Relaxed structures from a DFT study of an NbOI2-type monolayer of NbOClBr (Cl and Br on alternate bridges, with the metals paired across Cl)

They can include metastable forms, forms that only their symmetry keeps from distorting, and reference structures, such as a clean host or a free molecule. Many lattices were held, and may come from another functional.

A free-standing sheet (2 Br, 2 Cl, 2 Nb and 2 O atoms), relaxed in r2SCAN+rVV10 with the lattice free:
8
Lattice="3.8672 0 0 0 6.8726 0 0 0 18" pbc="T T F"
Cl 0.017 0 7.046
Br 3.861 3.436 7.199
Nb 0.15 1.464 9
O 1.969 1.52 9
Nb 0.15 5.408 9
O 1.969 5.353 9
Br 3.861 3.436 10.801
Cl 0.017 0 10.954

A free-standing sheet (2 Br, 2 Cl, 2 Nb and 2 O atoms), relaxed in r2SCAN+rVV10:
8
Lattice="3.8672 0 0 0 6.8726 0 0 0 18" pbc="T T F"
Cl 0.049 0 7.043
Br 0.049 3.436 7.195
Nb 0.049 1.464 9
O 1.983 1.516 9
Nb 0.049 5.408 9
O 1.983 5.357 9
Br 0.049 3.436 10.805
Cl 0.049 0 10.957

A free-standing sheet (2 Br, 2 Cl, 2 Nb and 2 O atoms), relaxed in r2SCAN+rVV10:
8
Lattice="3.8672 0 0 0 6.8726 0 0 0 18" pbc="T T F"
Cl 0.017 0 7.079
Br 3.861 3.436 7.232
Nb 0.15 1.464 9.033
O 1.969 1.52 9.034
Nb 0.15 5.408 9.033
O 1.969 5.353 9.032
Br 3.861 3.437 10.834
Cl 0.018 0 10.987

A free-standing sheet (2 Br, 2 Cl, 2 Nb and 2 O atoms), relaxed in r2SCAN+rVV10:
8
Lattice="3.8672 0 0 0 6.8726 0 0 0 18" pbc="T T F"
Cl 0.049 0 7.042
Br 0.049 3.436 7.202
O 1.976 1.501 9
Nb 3.804 1.462 9
Nb 0.162 5.411 9
O 1.989 5.371 9
Br 0.049 3.436 10.798
Cl 0.049 0 10.958

A free-standing sheet (2 Br, 2 Cl, 2 Nb and 2 O atoms), relaxed in r2SCAN+rVV10 with the lattice free:
8
Lattice="3.8325 0 0 0 6.8794 0 0 0 18" pbc="T T F"
Cl 0.049 0 7.043
Br 0.049 3.44 7.193
Nb 0.049 1.465 9
O 1.965 1.529 9
Nb 0.049 5.415 9
O 1.965 5.35 9
Br 0.049 3.44 10.807
Cl 0.049 0 10.957

A free-standing sheet (2 Br, 2 Cl, 2 Nb and 2 O atoms), relaxed in r2SCAN+rVV10 with the lattice free:
8
Lattice="3.8621 0.031 0 0.0546 6.8763 0 0 0 18" pbc="T T F"
Cl 0.049 0 7.042
Br 0.076 3.439 7.203
O 1.983 1.522 9
Nb 3.81 1.493 9
Nb 0.205 5.415 9
O 2.032 5.386 9
Br 0.076 3.439 10.797
Cl 0.049 0 10.958

A free-standing sheet (2 Br, 2 Cl, 2 Nb and 2 O atoms), relaxed in r2SCAN+rVV10 with the lattice free:
8
Lattice="3.868 0 0 0 6.7966 0 0 0 18" pbc="T T F"
Br 0.019 0 6.898
Cl 3.861 3.398 7.336
Nb 0.151 1.499 9
O 1.969 1.545 9
Nb 0.151 5.298 9
O 1.969 5.251 9
Cl 3.861 3.398 10.664
Br 0.019 0 11.102

A free-standing sheet (2 Br, 2 Cl, 2 Nb and 2 O atoms), relaxed in r2SCAN+rVV10 while held at one point of the path of reversal:
8
Lattice="3.8672 0 0 0 6.8726 0 0 0 18" pbc="T T F"
Cl 0.049 0 7.075
Br 0.049 3.436 7.235
O 1.976 1.501 9.033
Nb 3.804 1.462 9.033
Nb 0.162 5.411 9.033
O 1.989 5.371 9.032
Br 0.049 3.437 10.831
Cl 0.049 0 10.991

A free-standing sheet (4 Br, 4 Cl, 4 Nb and 4 O atoms), relaxed in r2SCAN+rVV10:
16
Lattice="3.8672 0 0 0 13.7452 0 0 0 18" pbc="T T F"
Cl 0.026 0 7.046
Cl 0.072 6.873 7.046
Br 0.049 3.436 7.198
Br 0.049 10.309 7.198
O 1.943 1.52 9
Nb 3.764 1.464 9
Nb 0.201 5.408 9
O 2.022 5.353 9
Nb 0.201 8.337 9
O 2.022 8.392 9
O 1.943 12.226 9
Nb 3.764 12.281 9
Br 0.049 3.436 10.802
Br 0.049 10.309 10.802
Cl 0.026 0 10.954
Cl 0.072 6.873 10.954

A free-standing sheet (4 Br, 4 Cl, 4 Nb and 4 O atoms), relaxed in r2SCAN+rVV10:
16
Lattice="3.8672 0 0 0 13.7452 0 0 0 18" pbc="T T F"
Cl 0.017 0 7.047
Cl 0.017 6.873 7.047
Br 3.862 3.436 7.198
Br 3.862 10.309 7.198
Nb 0.149 1.465 9
O 1.97 1.521 9
Nb 0.149 5.408 9
O 1.97 5.352 9
Nb 0.149 8.337 9
O 1.97 8.393 9
O 1.97 12.224 9
Nb 0.149 12.281 9
Br 3.862 3.436 10.802
Br 3.862 10.309 10.802
Cl 0.017 0 10.953
Cl 0.017 6.873 10.953

A free-standing sheet (2 Br, 2 Cl, 2 Nb and 2 O atoms), relaxed in r2SCAN with the lattice free:
8
Lattice="3.8826 0 0 0 6.9068 0 0 0 18" pbc="T T F"
Cl 0.015 0 7.048
Br 3.872 3.453 7.205
Nb 0.162 1.469 9
O 1.972 1.521 9
Nb 0.162 5.438 9
O 1.972 5.386 9
Br 3.872 3.453 10.795
Cl 0.015 0 10.952

A free-standing sheet (2 Br, 2 Cl, 2 Nb and 2 O atoms), relaxed in r2SCAN:
8
Lattice="3.8826 0 0 0 6.9068 0 0 0 18" pbc="T T F"
Cl 0.049 0 7.045
Br 0.049 3.453 7.201
Nb 0.049 1.469 9
O 1.991 1.516 9
Nb 0.049 5.438 9
O 1.991 5.391 9
Br 0.049 3.453 10.799
Cl 0.049 0 10.955

A free-standing sheet (2 Br, 2 Cl, 2 Nb and 2 O atoms), relaxed in r2SCAN:
8
Lattice="3.8826 0 0 0 6.9068 0 0 0 18" pbc="T T F"
Cl 0.015 0 7.081
Br 3.872 3.453 7.238
Nb 0.162 1.469 9.033
O 1.973 1.521 9.033
Nb 0.162 5.438 9.033
O 1.972 5.386 9.032
Br 3.872 3.454 10.827
Cl 0.015 0 10.985

A free-standing sheet (2 Br, 2 Cl, 2 Nb and 2 O atoms), relaxed in r2SCAN:
8
Lattice="3.8826 0 0 0 6.9068 0 0 0 18" pbc="T T F"
Cl 0.049 0 7.043
Br 0.049 3.453 7.21
O 1.987 1.5 9
Nb 3.806 1.466 9
Nb 0.176 5.441 9
O 1.994 5.407 9
Br 0.049 3.453 10.79
Cl 0.049 0 10.957

A free-standing sheet (2 Br, 2 Cl, 2 Nb and 2 O atoms), relaxed in r2SCAN with the lattice free:
8
Lattice="3.8385 0 0 0 6.9156 0 0 0 18" pbc="T T F"
Cl 0.049 0 7.044
Br 0.049 3.458 7.199
Nb 0.049 1.47 9
O 1.968 1.531 9
Nb 0.049 5.446 9
O 1.968 5.385 9
Br 0.049 3.458 10.801
Cl 0.049 0 10.956

A free-standing sheet (2 Br, 2 Cl, 2 Nb and 2 O atoms), relaxed in r2SCAN with the lattice free:
8
Lattice="3.8778 0.0339 0 0.06 6.9104 0 0 0 18" pbc="T T F"
Cl 0.049 0 7.043
Br 0.079 3.456 7.21
O 1.995 1.522 9
Nb 3.813 1.5 9
Nb 0.224 5.445 9
O 2.041 5.423 9
Br 0.079 3.456 10.79
Cl 0.049 0 10.957

A free-standing sheet (2 Br, 2 Cl, 2 Nb and 2 O atoms), relaxed in r2SCAN with the lattice free:
8
Lattice="3.8839 0 0 0 6.8293 0 0 0 18" pbc="T T F"
Br 0.016 0 6.9
Cl 3.873 3.415 7.343
Nb 0.162 1.505 9
O 1.972 1.547 9
Nb 0.162 5.325 9
O 1.972 5.283 9
Cl 3.873 3.415 10.657
Br 0.016 0 11.1

A free-standing sheet (2 Br, 2 Cl, 2 Nb and 2 O atoms), relaxed in r2SCAN while held at one point of the path of reversal:
8
Lattice="3.8826 0 0 0 6.9068 0 0 0 18" pbc="T T F"
Cl 0.049 0 7.076
Br 0.05 3.453 7.242
O 1.987 1.5 9.033
Nb 3.806 1.466 9.033
Nb 0.176 5.441 9.033
O 1.994 5.407 9.033
Br 0.049 3.453 10.823
Cl 0.049 0 10.989

A free-standing sheet (4 Br, 4 Cl, 4 Nb and 4 O atoms), relaxed in r2SCAN:
16
Lattice="3.8826 0 0 0 13.8137 0 0 0 18" pbc="T T F"
Cl 0.024 0 7.048
Cl 0.074 6.907 7.048
Br 0.049 3.453 7.205
Br 0.049 10.36 7.205
O 1.951 1.521 9
Nb 3.764 1.469 9
Nb 0.217 5.438 9
O 2.03 5.386 9
Nb 0.217 8.376 9
O 2.03 8.428 9
O 1.951 12.293 9
Nb 3.764 12.344 9
Br 0.049 3.453 10.795
Br 0.049 10.36 10.795
Cl 0.024 0 10.952
Cl 0.074 6.907 10.952

A free-standing sheet (4 Br, 4 Cl, 4 Nb and 4 O atoms), relaxed in r2SCAN:
16
Lattice="3.8826 0 0 0 13.8137 0 0 0 18" pbc="T T F"
Cl 0.015 0 7.049
Cl 0.015 6.907 7.049
Br 3.873 3.453 7.206
Br 3.873 10.36 7.206
Nb 0.161 1.469 9
O 1.973 1.522 9
Nb 0.161 5.437 9
O 1.973 5.385 9
Nb 0.161 8.376 9
O 1.973 8.429 9
Nb 0.161 12.344 9
O 1.973 12.292 9
Br 3.873 3.453 10.794
Br 3.873 10.36 10.794
Cl 0.015 0 10.951
Cl 0.015 6.907 10.951

A free-standing sheet (2 Br, 2 Cl, 2 Nb and 2 O atoms), relaxed in PBEsol with the lattice free:
8
Lattice="3.8648 0 0 0 6.8425 0 0 0 18" pbc="T T F"
Cl 0.018 0 7.065
Br 3.858 3.421 7.213
Nb 0.146 1.463 9
O 1.972 1.522 9
O 1.972 5.32 9
Nb 0.146 5.379 9
Br 3.858 3.421 10.787
Cl 0.018 0 10.935

A free-standing sheet (2 Br, 2 Cl, 2 Nb and 2 O atoms), relaxed in PBEsol:
8
Lattice="3.8648 0 0 0 6.8425 0 0 0 18" pbc="T T F"
Cl 0.049 0 7.062
Br 0.049 3.421 7.209
Nb 0.049 1.463 9
O 1.982 1.518 9
O 1.982 5.325 9
Nb 0.049 5.379 9
Br 0.049 3.421 10.791
Cl 0.049 0 10.938

A free-standing sheet (2 Br, 2 Cl, 2 Nb and 2 O atoms), relaxed in PBEsol:
8
Lattice="3.8648 0 0 0 6.8425 0 0 0 18" pbc="T T F"
Cl 0.018 0 7.098
Br 3.858 3.421 7.246
Nb 0.146 1.463 9.033
O 1.972 1.522 9.034
O 1.972 5.321 9.032
Nb 0.146 5.379 9.033
Br 3.858 3.422 10.819
Cl 0.018 0 10.967

A free-standing sheet (2 Br, 2 Cl, 2 Nb and 2 O atoms), relaxed in PBEsol:
8
Lattice="3.8648 0 0 0 6.8425 0 0 0 18" pbc="T T F"
Cl 0.049 0 7.061
Br 0.049 3.421 7.217
O 1.971 1.502 9
Nb 3.806 1.46 9
O 1.992 5.34 9
Nb 0.158 5.382 9
Br 0.049 3.421 10.783
Cl 0.049 0 10.939

A free-standing sheet (2 Br, 2 Cl, 2 Nb and 2 O atoms), relaxed in PBEsol with the lattice free:
8
Lattice="3.8332 0 0 0 6.8496 0 0 0 18" pbc="T T F"
Cl 0.049 0 7.062
Br 0.049 3.425 7.208
Nb 0.049 1.463 9
O 1.965 1.532 9
O 1.965 5.317 9
Nb 0.049 5.386 9
Br 0.049 3.425 10.792
Cl 0.049 0 10.938

A free-standing sheet (2 Br, 2 Cl, 2 Nb and 2 O atoms), relaxed in PBEsol with the lattice free:
8
Lattice="3.8596 0.0274 0 0.0478 6.8475 0 0 0 18" pbc="T T F"
Cl 0.049 0 7.061
Br 0.073 3.424 7.218
O 1.976 1.521 9
Nb 3.811 1.489 9
Nb 0.195 5.387 9
O 2.029 5.354 9
Br 0.073 3.424 10.782
Cl 0.049 0 10.939

A free-standing sheet (2 Br, 2 Cl, 2 Nb and 2 O atoms), relaxed in PBEsol with the lattice free:
8
Lattice="3.8672 0 0 0 6.7642 0 0 0 18" pbc="T T F"
Br 0.019 0 6.919
Cl 3.859 3.382 7.348
Nb 0.148 1.499 9
O 1.972 1.542 9
O 1.972 5.222 9
Nb 0.148 5.265 9
Cl 3.859 3.382 10.652
Br 0.019 0 11.081

A free-standing sheet (2 Br, 2 Cl, 2 Nb and 2 O atoms), relaxed in PBEsol while held at one point of the path of reversal:
8
Lattice="3.8648 0 0 0 6.8425 0 0 0 18" pbc="T T F"
Cl 0.049 0 7.094
Br 0.049 3.421 7.249
O 1.971 1.504 9.032
Nb 3.805 1.46 9.033
O 1.992 5.34 9.033
Nb 0.158 5.382 9.033
Br 0.049 3.421 10.816
Cl 0.049 0 10.972

A free-standing sheet (4 Br, 4 Cl, 4 Nb and 4 O atoms), relaxed in PBEsol:
16
Lattice="3.8648 0 0 0 13.6849 0 0 0 18" pbc="T T F"
Cl 0.027 0 7.065
Cl 0.071 6.842 7.065
Br 0.049 3.421 7.213
Br 0.049 10.264 7.213
O 1.94 1.522 9
Nb 3.768 1.463 9
O 2.023 5.321 9
Nb 0.195 5.379 9
Nb 0.195 8.306 9
O 2.023 8.364 9
O 1.94 12.163 9
Nb 3.768 12.222 9
Br 0.049 3.421 10.787
Br 0.049 10.264 10.787
Cl 0.027 0 10.935
Cl 0.071 6.842 10.935

A free-standing sheet (4 Br, 4 Cl, 4 Nb and 4 O atoms), relaxed in PBEsol:
16
Lattice="3.8648 0 0 0 13.6849 0 0 0 18" pbc="T T F"
Cl 0.018 0 7.065
Cl 0.018 6.842 7.065
Br 3.858 3.421 7.213
Br 3.858 10.264 7.213
Nb 0.146 1.464 9
O 1.972 1.523 9
O 1.972 5.319 9
Nb 0.146 5.379 9
Nb 0.146 8.306 9
O 1.972 8.366 9
Nb 0.146 12.221 9
O 1.972 12.162 9
Br 3.858 3.421 10.787
Br 3.858 10.264 10.787
Cl 0.018 0 10.935
Cl 0.018 6.842 10.935

A free-standing sheet (2 Br, 2 Cl, 2 Nb and 2 O atoms), relaxed in LDA:
8
Lattice="3.816 0 0 0 6.7804 0 0 0 18" pbc="T T F"
Cl 0.049 0 7.073
Br 0.049 3.39 7.213
Nb 0.048 1.453 9
O 1.956 1.525 9
Nb 0.049 5.327 9
O 1.957 5.256 9
Br 0.049 3.39 10.787
Cl 0.049 0 10.927

A free-standing sheet (2 Br, 2 Cl, 2 Nb and 2 O atoms), relaxed in LDA with the lattice free:
8
Lattice="3.8114 0.0004 0 0 6.7811 0 0 0 18" pbc="T T F"
Cl 0.048 0 7.073
Br 0.048 3.391 7.212
Nb 0.048 1.453 9
O 1.954 1.528 9
Nb 0.049 5.328 9
O 1.954 5.254 9
Br 0.048 3.391 10.788
Cl 0.048 0 10.927

A free-standing sheet (2 Br, 2 Cl, 2 Nb and 2 O atoms), relaxed in LDA with the lattice free:
8
Lattice="3.8187 0 0 0 6.702 0 0 0 18" pbc="T T F"
Br 0.033 0 6.927
Cl 0.021 3.351 7.347
Nb 0.093 1.488 9
O 1.956 1.545 9
Nb 0.093 5.214 9
O 1.956 5.157 9
Cl 0.021 3.351 10.653
Br 0.033 0 11.073

A free-standing sheet (2 Br, 2 Cl, 2 Nb and 2 O atoms), relaxed in LDA while held at one point of the path of reversal:
8
Lattice="3.816 0 0 0 6.7804 0 0 0 18" pbc="T T F"
Cl 0.048 6.779 7.105
Br 0.049 3.393 7.245
Nb 0.059 1.453 9.034
O 1.958 1.526 9.023
Nb 0.039 5.327 9.032
O 1.955 5.256 9.043
Br 0.049 3.388 10.82
Cl 0.049 0.001 10.96

A free-standing sheet (4 Br, 4 Cl, 4 Nb and 4 O atoms), relaxed in LDA:
16
Lattice="3.816 0 0 0 13.5609 0 0 0 18" pbc="T T F"
Cl 0.041 0 7.073
Cl 0.056 6.78 7.073
Br 0.049 3.39 7.213
Br 0.049 10.171 7.213
O 1.938 1.525 9
Nb 3.81 1.453 9
Nb 0.103 5.327 9
O 1.975 5.255 9
Nb 0.103 8.234 9
O 1.975 8.306 9
O 1.938 12.036 9
Nb 3.81 12.108 9
Br 0.049 3.39 10.787
Br 0.049 10.171 10.787
Cl 0.041 0 10.927
Cl 0.056 6.78 10.927

A free-standing sheet (4 Br, 4 Cl, 4 Nb and 4 O atoms), relaxed in LDA:
16
Lattice="3.816 0 0 0 13.5609 0 0 0 18" pbc="T T F"
Cl 0.035 0 7.073
Cl 0.035 6.78 7.073
Br 0.025 3.39 7.214
Br 0.025 10.171 7.214
Nb 0.087 1.453 9
O 1.956 1.525 9
Nb 0.087 5.327 9
O 1.956 5.256 9
Nb 0.087 8.234 9
O 1.956 8.305 9
O 1.956 12.036 9
Nb 0.087 12.108 9
Br 0.025 3.39 10.786
Br 0.025 10.171 10.786
Cl 0.035 0 10.927
Cl 0.035 6.78 10.927

A free-standing sheet (4 Br, 4 Cl, 4 Nb and 4 O atoms), loosely relaxed in r2SCAN+rVV10:
16
Lattice="3.8672 0 0 0 13.7452 0 0 0 18" pbc="T T F"
Cl 0.039 6.869 7.048
Cl 0.059 13.741 7.045
Br 0.028 3.431 7.203
Br 0.09 10.305 7.203
Nb 0.159 1.458 9.002
O 1.985 1.499 9.002
O 1.942 5.355 9.001
Nb 3.764 5.404 9.001
Nb 3.785 8.333 9.002
O 1.966 8.394 9.001
O 1.998 12.238 9
Nb 3.824 12.277 9.001
Br 0.028 3.431 10.801
Br 0.09 10.305 10.801
Cl 0.039 6.868 10.955
Cl 0.059 13.74 10.959

A free-standing sheet (2 Br, 2 Cl, 2 Nb and 2 O atoms), loosely relaxed in r2SCAN+rVV10:
8
Lattice="3.8672 0 0 0 6.8726 0 0 0 18" pbc="T T F"
Cl 3.829 6.731 7.044
Br 3.828 3.294 7.205
Nb 0.074 1.32 9.001
O 1.902 1.36 9.002
O 1.889 5.231 8.999
Nb 3.717 5.268 9.001
Br 3.827 3.294 10.798
Cl 3.829 6.73 10.958
